Compound & Case & Method & Remark & Negative of the Rice–Wang embrittling potency for an antisite atom on the CuAl$_2$ fracture surface [eV] \\
\hline
Al substituting for Cu at the coincidence interface of Al-terminated θ-CuAl2(001) with N-terminated WC-type TaN(0001) & one antisite atom per 1.08 nm², matched at 3:15 surface cells, rotated by 15°, TaN strained by 0.1% and -3.7% & RPBE & the same calculation in r2SCAN missed its lab check; an idealized interface, with no sites tried inside the TaN; the conductor would break within itself first; the fracture surfaces are metastable & -0.05 \\